Simulation summary

* zirconium disilicide (ZrSi2) (#63), Na substituting for Si, most favorable crystallographically distinct site: PBEsol on r2SCAN geometries (remark: not checked against measurements) solution energy of Na relative to bulk Na and bulk Si 2.09 eV
* rhombohedral perovskite lanthanum aluminium oxide, Mn substituting for Al, ground-state configuration in each charge state: HSE06 hybrid DFT (remark: rough, as the host's stress is far from linear; the supercell may bias an open shell's anisotropy; not checked against measurements) minimum principal component of the elastic dipole tensor for q = 0 (positive = expansive) 4.9 eV, P_2 (q = 0), elastic dipole tensor eigenvalue with P_1 ≤ P_2 ≤ P_3 (positive for expansion) 7.5 eV, largest principal value of the elastic dipole tensor in charge state 0 (positive for lattice expansion) 10.7 eV
* α-cristobalite SiO2(101) surface with 4.9 single silanol groups per nm², band of the bend of OH bonded to Si (mixed with the Si-O stretch of OH bonded to Si; motion of the slab's own bonds; one mode per cell) at the reacting site before the step O-H* + Ru(EtCp)(dmpd) → O-Ru(EtCp)* + Hdmpd (dmpd = 2,4-dimethylpentadienyl), cell area 1.6 nm²: rev-vdW-DF2 (remark: not checked against measurements) surface-normal component of the infrared intensity per cell 11 km/mol
* the aqueous oxidation of the Si-Si bond of Si(OH)3-SiH2F (a cluster model of silicon) by HO2⁻, 3 further explicit waters, etchant at 1 mol/L, multistep oxidation: PBE0-D3(BJ)/SMD//B3LYP-D4 (remark: this method missed its lab check; the change with temperature is unreliable) log10 of the Eyring rate constant per bond (s⁻¹) at 80 °C and 1 M etchant 8.9
* adsorbed CH3O on Rh(211) with preadsorbed CO at 9.4 per nm², surface cell area 1.07 nm²: rev-vdW-DF2 (remark: this method missed its lab check on clean surfaces) ΔE_f (vs. CH4(g), H2O(g), H2(g)) 0.97 eV, adsorption energy difference from the bare surface (positive if weaker) 0.57 eV
* m-hafnium(IV) oxide, complex formed by a Hf-site vacancy and a Li interstitial, q = -1: r2SCAN meta-GGA (remark: such values missed their lab check) initial-state chemical shift of the oxygen 1s binding energy for one atom 2.6 Å from the centre of the defect, referenced to the perfect lattice -0.77 eV, initial-state O 1s ΔBE referenced to the defect-free host (1 atom, distance to defect center 3.5 Å, algebraic minimum over 2 nonequivalent sites at that distance) -0.22 eV, O 1s BE shift vs. defect-free bulk in the initial-state approximation (single atom 3.5 Å from the defect centre, higher-valued of 2 environments at this distance) -0.13 eV, initial-state O 1s core-level binding-energy shift relative to the perfect crystal, averaged over 2 atoms 3.6 Å from the defect center -0.29 eV
* fivefold site of ScF3(100), ligand transfer F* + HBr → Br* + HF, which hands Br to a top Sc atom (originally bonded to 5 F), 1.62 nm² surface cell: HSE06-D3(BJ)//r2SCAN+rVV10 (remark: r2SCAN+rVV10 missed its lab check on barriers; a higher saddle may lie on the way; a lower path may exist; the saddle covers only a later part of the step; the saddle may be that of another motion) activation barrier relative to the initial state 0.71 eV, E_TS − E_separated reactants -0.27 eV
* bare Mo(110) surface, band of the symmetric C-H stretch of CH3 bonded to O (one mode per cell) at the reacting site before the step OMe* + H* → MeOH (earlier: MeOH dissociates at a bond to H), cell area 1.1 nm²: r2SCAN+rVV10 average length of the bonds undergoing the stretching vibration 1.093 angstrom, Cartesian harmonic force constant k coupling the two atoms along their bond 30.0 eV/Å²
* iridium (Ir) (#225), cleavage through a sheet of Cd on Ir sites in the (111) plane, Cd coverage 3.91 atoms nm⁻² or 1 per 4 primitive 1×1 cells, no net cell charge, cleavage through a 2.22 Å interlayer gap: r2SCAN meta-GGA (remark: not checked against measurements) change in the work of rigid separation from the pure host value, per cadmium atom -0.77 eV, ideal cleavage strength (rigid separation) 37.3 GPa, peak traction change Δσ_max/σ_max,0 relative to the pure crystal -12.2 %
* V_O near the a-Al2O3/a-SiO2 interface, 6.1 Å into the amorphous SiO2 from interface 1, total charge 0, reaction: among the atoms of Si-Si + a free H atom, a step that forms Si-H: r2SCAN + harmonic transition-state theory (remark: one path at one site in one model; a more direct path may be much lower; may include a change elsewhere in the stack; only H's modes are counted; no tunnelling; not checked against measurements) KIE (k_H/k_D) of the reverse reaction at 125 °C 4.4, KIE (k_H/k_D) of the reverse reaction at 400 °C 2.3
* Ge(100)-(2×1) slab with one OH at the same end of every dimer in a row and one H at the opposite end, C atom (in C2H4; bonded to 2 H and C, and to Ge of the surface; one of 2 alike) of reacted C2H4 (inserted into a surface Ge-Ge bond), adsorption density 0.78 nm⁻²: PBEsol ΔSCF on r2SCAN+rVV10 geometries (remark: not checked against measurements; other products may be lower) ΔE_B(C 1s) relative to C coordinated by 2 H and one C in C2H4 gas -2.02 eV
* non-crystalline InGaZnO4 formed by cooling at 3 kelvin per picosecond, O atom (bonded to 2 Ga and 1 Zn; 2.94 Å from the defect) at an O vacancy holding one H (charge +1; as H on metal; the missing O was bonded to 1 In, 1 Ga and 1 Zn; nearest metals Zn at 1.8 Å, In at 2.0 Å, Ga at 2.5 Å, Ga at 3.3 Å and In at 3.7 Å): LAK on r2SCAN geometries (remark: such values missed their lab check; a learned potential made the glass) ¹⁷O QCC (C_Q) -4.44 MHz